DFT results

uncovered (10-10) surface of hexagonal wurtzite-type ZnO, ordered monolayer of the carboxylic acid C12H25NO2 (R-COOH → RCOO* + H*, R = 11-aminoundecyl, H* on a surface anion), areal density 4.47 nm⁻², 3-molecule supercell
functional: optB88-vdW on rev-vdW-DF2 geometries
remark: this kind of calculation missed its lab check; such changes were mostly too negative
coating-induced work function change Δφ from the vacuum level shift under flat-band conditions: -1.07 eV